Computed values

[transition-state theory on r2SCAN+rVV10] monoclinic HfO2(-111) hydroxylated to 2.3 OH/nm² at terminal sites and 2.3 OH/nm² at bridging sites, reaction MoO2Cl2 → MoO2Cl* + Cl* at a full inhibitor layer of (dimethylamino)trimethylsilane (bound by SiMe3(NMe2) + H* → SiC3H9* + C2H7N; 3.1 per nm²), 1.31 nm² slab cell, gas phase at 10 Pa (remark: not checked against measurements; from a constrained structure, not a true saddle; the top may be a constrained point on the way into the layer; the top of the way in, as none of the reaction's own was located; with estimated vibrations): Arrhenius activation energy of the reaction from the adsorbed state (400 °C) = 0.60 eV, log10 of the prefactor of the reaction from the adsorbed state in s⁻¹ (400 °C) = 11.1, log10 of the rate constant of the reaction from the adsorbed state in s⁻¹ (400 °C) = 6.6, log10 of the forward rate per site in s⁻¹, ignoring the reverse reaction (400 °C) = -3.8